Simulation summary

With r²SCAN, we obtain for tetragonal Y2Ni3AgSn4 (No. 115) an interband ε2 (3 eV) of 12 and an interband ε2 (5 eV) of 8.6.